Computed values

r2SCAN+rVV10 run on α-cristobalite SiO2(101) with 4.9 single silanols per nm², etch step (*O)3SiF + H2O(g) → (*O)2SiF(OH) + *OH (H2O breaking the Si-O back bond; biaxially strained by -4%), 1.50 nm² cell (remark: charges from the smooth valence density) finished: Bader charge of the reacting Si atom at the transition state = 3.26 e, Bader charge of the reacting H atom at the transition state = 0.65 e
r2SCAN+rVV10 run on (0001)-oriented β-Si3N4 covered by NH2 and NH species at respective areal densities of 6.0 and 6.0 per nm², etch step (*N)2(*NH)SiCl + H2O(g) → (*N)2(*NH)Si(OH) + HCl(g) (H2O replacing Cl), computational cell spanning 1.50 nm² in the surface plane (remark: the saddle may be that of another motion; charges from the smooth valence density) finished: Bader charge of the reacting Si atom at the transition state = 2.95 e, Bader charge of the reacting Cl atom at the transition state = -0.78 e, Bader charge of the reacting O atom at the transition state = -1.32 e, Bader charge of the reacting H atom at the transition state = 0.65 e
r2SCAN+rVV10 run on hydrogen-terminated 4H-SiC(0001) with one Si-H bond per top-layer Si atom, etch step (*C)3Si• + COF2(g) → (*C)3SiF + COF(g) (the dangling bond taking F from COF2), computational cell spanning 0.98 nm² in the surface plane (remark: on the hexagonally stacked one of this polytype's two terraces; charges from the smooth valence density) finished: Bader charge of the reacting Si atom at the transition state = 2.46 e, Bader charge of the reacting C atom at the transition state = 2.06 e, Bader charge of the reacting F atom at the transition state = -0.65 e